Computed values

At the r2SCAN+rVV10 level, SrAl2Sb2O7 (R-3) shows a bulk modulus B_0 of 69 GPa.
At the r2SCAN+rVV10 level, YbAu2In (Fm-3m) shows a bulk modulus B_0 of 93 GPa.
At the r2SCAN meta-GGA level, Y2Cd (P63/mmc) shows a bulk modulus B_0 of 53 GPa.
According to r2SCAN meta-GGA, Sr23PbNb4O32 (Cm) has a bulk modulus B_0 of 90 GPa.